Calculated properties

Within rev-vdW-DF2, CoH(PF3)4 adsorbed on Co/Si-terminated CoSi(100) precovered with 15.4 Si per nm² (1.56 nm² cell) (remark: the layer is metastable) is found to have a longest Co-P bond length within the adsorbate of 2.08 Å, a longest F-P bond length within the adsorbate of 1.58 Å and a Co-H bond length within the adsorbate of 1.53 Å.

CoH(PF$_{3}$)$_{4}$* on Al/Co-terminated CoAl(110) precovered with 1.9 PF$_{3}$/nm² (A = 1.6 nm²) was studied in rev-vdW-DF2, where its longest Co-P bond length within the adsorbate equals 2.08 Å, its longest F-P bond length within the adsorbate equals 1.58 Å and its Co-H bond length within the adsorbate equals 1.50 Å.